Computed values

hydrogenated amorphous silicon carbide (SiC:H) with 42% H (modelled as Si40C44H60), reaction Si-C + HCl → Si-Cl + H-C of one molecule with one Si-C bond, at one 1.88 Å bond picked as typical, with the attacked Si bonded to 4 C, and the leaving C to 2 H and 2 Si at angles of 107°, 108° and 111° to the bond, in the product / r2SCAN+rVV10 (remark: the glass is a bond-switching model) / interatomic distance from the attacked Si center to the leaving-group C: 3.39 Å / distance from the molecule-derived Cl to the attacked Si site: 2.09 Å / separation between the incoming molecule's Cl and the transferred H: 2.63 Å / distance of the transferred hydrogen atom from the leaving carbon atom: 1.08 Å
otherwise H-saturated 3C-SiC(001)-2×1 slab, reaction BH3(g) → BH2* + H* (dissociative adsorption) at the two atoms of one dimer (bare Si and bare Si), surface supercell of 1.52 nm² / transition-state theory on rev-vdW-DF2//r2SCAN+rVV10 (remark: r2SCAN+rVV10 missed its lab check on barriers) / lg(k/s⁻¹), adsorbed state → TS, at 1100 °C: 11.9 / lg(k/s⁻¹), adsorbed state → TS, at 1350 °C: 12.0 / lg(k/s⁻¹), adsorbed state → TS, at 1600 °C: 12.1
bare α-quartz SiO2(0001), closed by siloxane bridges, etch step (*O)SiF3 + HCl(g) → *OH + SiClF3(g) (HCl breaking the last Si-O back bond; once the site has reacted with 3 HF), 1.44 nm² cell / r2SCAN+rVV10 (remark: one edge is a state of the slab's back) / E_HOMO (slab, before reaction, vs. vacuum): -8.59 eV / E_LUMO − E_vac of the slab before reaction: -2.35 eV / highest occupied eigenvalue of the reacted slab, referenced to the vacuum level, with no gas-phase products present: -8.22 eV
zinc-blende boron nitride, Mo_i, uncharged / PBEsol (partly with r2SCAN force constants) + T-matrix and Boltzmann transport (remark: the same calculation in r2SCAN missed its lab check; rough, as it's largely extrapolated to long waves; from a small supercell, whose images affect the defect strongly) / lattice thermal conductivity at 300 K for a defect concentration of 1 × 10²¹ cm⁻³: 42.4 W/m-K
a-InGaZnO (In:Ga:Zn = 2:3:1), Zn atom (bonded to 4 O at 1.91 to 2.04 Å), melt-quench model no. 4, without defects / r2SCAN with semicore states (remark: such values missed their lab check; a learned potential made the glass) / ⁶⁷Zn C_Q: 21.2 MHz
bare Ru(10-10) surface, ordered monolayer of the amine C6H7N (R-NH2 → RNH2*, R = phenyl), 2-molecule cell, 3.49 molecules/nm² / optB88-vdW on rev-vdW-DF2 geometries (remark: this kind of calculation missed its lab check; such changes were mostly too negative; noisy by about 0.05 eV; a ring has leant over, and binds through its carbons) / Φ_coated − Φ_uncoated: -1.99 eV
polar Pca2_1 Hf0.5Zr0.5O2(001) slab between the (110) faces of two molybdenum electrodes shorted together, 8-cation-plane ordered-alloy film, bcc Mo electrodes strained to the film's in-plane lattice, abrupt monodomain model, P referenced to cubic fluorite, top electrode's interfacial plane replaced by Nb, polarization directed toward the top interface / TASK on r2SCAN+rVV10 geometries (remark: not checked against measurements) / shift in the top-interface electron SBH from the unmodified interface's: -0.38 eV
Al3Ir in P6_3/mmc, no. 194, freestanding [2-1-10]-oriented nanowire, 1.35 nm in diameter,, 40 atoms/cell, cell formula Al30Ir10 / PBEsol on rescaled r2SCAN geometries (remark: this method missed its lab check on elements' work functions) / work function: 4.44 eV
monoclinic hafnium dioxide in P2_1/c, no. 14, (Ta_Hf–In_Hf) defect complex, charge +1, spin 1/2, about C1 symmetry, nucleus: Hf with 7 O at 2.03 to 2.20 Å, 2.14 Å from the atom with the most spin / DD-PBE0 on HSE06 geometries / spin density integrated over the atom's Voronoi cell: -0.014 electrons
a-Si3N4 surface (4.3 NH2 nm⁻², 4.3 NH nm⁻²), band of the rock of NH2 bonded to Si (mixed with the motion of the slab's own bonds; Si-N stretch of NH2 bonded to Si; the lower in wavenumber of 2 such; 4 modes per cell) at the reacting site before the step N-H* + HfCl4 → N-HfCl3* + HCl, simulation cell of 1.2 nm² / GGA-PBEsol (remark: not checked against measurements; one small patch, and a learned potential made the glass) / surface-normal component of the infrared intensity per cell: 40 km/mol
Si(100)-(2×1), with one H on each dimer atom, band of the skeletal bend at Si bonded to C, two O and Si (the 2nd highest in wavenumber of 3 such; one mode per cell) at the reacting site after the step Si-H* + SiPh(OMe)3 → Si-SiPh(OMe)2* + MeOH, 1.2 nm² cell / rev-vdW-DF2 (remark: not checked against measurements; the product may have lower forms) / surface-normal component of the infrared intensity per cell: 2.2 km/mol
a-LaAlO3, one H2O molecule / r2SCAN on r2SCAN+rVV10 geometries (remark: not checked against measurements; a learned potential made the glass; for the intact gas, which may also react with the glass; in some cells a lower site may be missing, or a structure isn't fully relaxed) / solution energy at the most stable site (relative to the free gas, negative if bound, median of 5 cells): -0.81 eV
Si3N4/Al0.25Ga0.75N system (polar Al0.25Ga0.75N orientations), N atom (bonded to 2 H at 1.03 to 1.04 Å, 1 Si at 1.79 Å and 1 Ga at 1.99 Å; bonded to the added H; 1.2 Å into the amorphous Si3N4 from the interface at the metal face (0001) of Al0.25Ga0.75N) at interstitial H (charge +1; 1.8 Å into the amorphous Si3N4 from the interface at the metal face (0001) of Al0.25Ga0.75N) in a stack / r2SCAN ΔSCF on HSE06 geometries (remark: atoms' shifts narrowly missed their lab check; one small model of the interface; includes a wider rearrangement of the stack; a bond of the stack has broken; not converged with the cell's size) / N 1s core-level shift relative to the same atom in the defect-free structure: 0.07 eV
MgZnO2 (Pmc21) with Sb on 3.12% of the Zn sites (6.6×10²⁰ cm⁻³), ordered alloy, periodic array of neutral dopants, at the undoped r2SCAN lattice, site symmetry m, no spin-orbit coupling / LAK on r2SCAN geometries (remark: the same calculation in HSE06 missed its lab check; another form is close in energy, and other methods may prefer it) / Fermi energy EF above the valence-band maximum (VBM): 3.672 eV / increase in the optical absorption threshold energy: 0.823 eV / electron optical mass: 0.492 m_e / Drude plasma frequency: 1.36 eV
aqueous [Pb(C6H4O2)2]²⁻, distorted seesaw, singlet, ligand bound by 4 phenolic O; ligand, in any protonation state: catecholate / ωB97M-V/SMD//B3LYP-D4 with no outer waters / highest occupied molecular orbital (HOMO) energy: -6.816 eV / LUMO energy (may be a diffuse state): 1.009 eV / implicit-solvent free energy of solvation: -740.9 kJ/mol / μ (center-of-mass origin): 8.05 D
substitutional Br replacing one Si atom in the outermost plane of the Si-terminated C49-TiSi2(021) surface, axes a < c < b, Br shifts off its nominal site / rev-vdW-DF2 (remark: this method missed its lab check on pure metals; the real surface would probably be partly covered by its own adatoms) / formation energy of substitutional Br on the Si site relative to HBr(g) − 1/2 H2(g) and Si(s): -1.66 eV / energy change on moving the impurity to this site from an equivalent site 5.4 Å below the surface: -4.40 eV